{"formula": "BaTa4O6", "sg": "P4/mmm", "xc": "r2SCAN", "heat of formation [eV per atom]": -2.7}